Compound; Case; Theory; Remark; Result
amorphous HfO2 with 6.7 OH/nm²; reaction O-H* + MoO2Cl2 → O-MoO2Cl* + HCl, 1.19 nm² cell; r2SCAN+rVV10; "not checked against measurements; one patch of a glass that a learned potential made"; "final-state energy with products adsorbed, relative to reactants at infinite separation -1.19 eV; ΔE, separated reactants → separated products -0.84 eV; energy of desorption of the volatile product 0.35 eV"
bare Cu(111) slab; reaction SiMe3(OMe) → SiMe3* + OMe* (SiMe3(OMe) = methoxytrimethylsilane), 0.88 nm² cell; optB88-vdW//r2SCAN+rVV10; not checked against measurements; final-state energy with products adsorbed, relative to reactants at infinite separation 0.16 eV
the reaction SiO* → O* + Si* on Al-terminated γ-TiAl(110); -; rev-vdW-DF2; not checked against measurements; energy change of the surface reaction, each species adsorbed on its own -0.57 eV
reaction Ir(Me-amd)* → Ir* + Me-amd* on Ir(111); Me-amd: N,N'-dimethylacetamidinate; optB88-vdW//rev-vdW-DF2; this method puts whole depositions too far uphill; energy change of the surface reaction, each species adsorbed on its own 0.27 eV
organosilica glass (SiCOH) with Si:CH3 = 3:1 (model composition Si30C10O55H30); reaction Si-O + H2O → Si-OH + H-O of one molecule with one Si-O bond, at one 1.62 Å bond picked for a low transition state, with the attacked Si bonded to 4 O, and the leaving O to 2 Si at an angle of 122° to the bond; rev-vdW-DF2 on r2SCAN+rVV10 geometries; "the same calculation in r2SCAN+rVV10 missed its lab check on reaction energies; the glass is a bond-switching model"; net reaction energy E_rxn (reference: molecule in vacuum and empty glass matrix, negative values favorable) -0.18 eV
amorphous Si3N4 film surface with NH2 and NH site densities of 4.3 and 4.3 nm⁻², respectively; "reaction N-H* + Ru(tmm)(CO)3 → N-Ru(CO)3(tmm·H)* (Ru(tmm)(CO)3 = tricarbonyl(trimethylenemethane)ruthenium) at a full inhibitor layer of butanal (bound by butanal → C4H8O*; 0.9 per nm²), 1.16 nm² cell"; ωB97M-V//r2SCAN+rVV10; "not checked against measurements; its edge-sharing tetrahedra may be unusually reactive; one patch of a glass that a learned potential made; the slab has a lower form"; final-state energy with products adsorbed, relative to reactants at infinite separation -0.43 eV
model SiOCH: methylated a-SiO2, 2.8 Si-CH3 nm⁻², 1.4 OH nm⁻²; reaction Ru(cymene)(chd) → Ru(cymene)* + chd (Ru(cymene)(chd) = (1,3-cyclohexadiene)(p-cymene)ruthenium), 1.45 nm² cell; rev-vdW-DF2//r2SCAN+rVV10; "not checked against measurements; one patch of a glass that a learned potential made; the slab may have a lower form"; ΔE, separated reactants → separated products 3.07 eV
Mo(CO)(NO)* fragmentation step giving Mo(NO)* + CO* on an Mo(110) slab; -; RPBE//rev-vdW-DF2; "this method puts whole depositions too far uphill; a ligand is bound by another atom than usual"; energy change of the surface reaction, each species adsorbed on its own 0.54 eV
hydrogenated amorphous silicon carbonitride (a-SiCN:H, 39 at.% H, Si36N22C28H54 cell); reaction Si-CH3 + HCl → Si-Cl + CH4 of one molecule with one Si-CH3 bond, at one 1.87 Å bond picked as typical, with the attacked Si bonded to 1 H and 3 C, and the leaving C to 3 H and 1 Si at angles of 105°, 113° and 114° to the bond; PBE0-D3(BJ) on r2SCAN+rVV10 geometries; "the same calculation in r2SCAN+rVV10 missed its lab check on reaction energies; the glass is a bond-switching model"; E(reacted glass) + E(gas-phase by-product) − E(pristine glass) − E(gas-phase reactant) -1.17 eV
reaction Ru(EtCp)(dmpd)* + O* → Ru(cyclo[C(CH2CH2)CHCHCHCH])(dmpd)* + OH* on Ru(10-11); dmpd: 2,4-dimethylpentadienyl; r2SCAN+rVV10//rev-vdW-DF2; this method puts whole depositions too far uphill; energy change of the surface reaction, each species adsorbed on its own -3.24 eV
dissociation of adsorbed CH3CH2I into adsorbed C2H5 and I on Rh(111); -; RPBE//rev-vdW-DF2; not checked against measurements; energy change of the surface reaction, each species adsorbed on its own -1.01 eV
CH3C(CH2)OH* ⟶ CH3C(CH)OH* + H* at the Si-terminated (011) facet of RhSi (MnP structure type, lattice constants b < a < c); -; optB88-vdW//rev-vdW-DF2; not checked against measurements; energy change of the surface reaction, each species adsorbed on its own -0.05 eV
bare W(110); "reaction [CH3O3S]* + HfCl4 → Cl* + [CH3O3S]HfCl3* at a full inhibitor layer of methanesulfonic acid (bound by MeSO3H → CH3SO3* + ½ H2; 6.1 per nm²), less one molecule per cell,, 1.48 nm² cell"; rev-vdW-DF2//r2SCAN+rVV10; not checked against measurements; final-state energy with products adsorbed, relative to reactants at infinite separation -0.43 eV
the reaction H2O* + Br* → HBr* + OH* on Si-terminated tetragonal MoSi2(112); -; r2SCAN+rVV10//rev-vdW-DF2; not checked against measurements; energy change of the surface reaction, each species adsorbed on its own 0.44 eV
CH3NH2_ads → CH3NH_ads + H_ads on aluminum-terminated theta-phase CuAl2(001); -; rev-vdW-DF2; not checked against measurements; energy change of the surface reaction, each species adsorbed on its own -0.27 eV
reaction Ti(CH3CH(CH3)O)4* → Ti(CH3CH(CH3)O)3* + CH3CH(CH3)O* on Si-terminated C49-TiSi2(021) (axes a < c < b); -; optB88-vdW//rev-vdW-DF2; this method puts whole depositions too far uphill; energy change of the surface reaction, each species adsorbed on its own -0.66 eV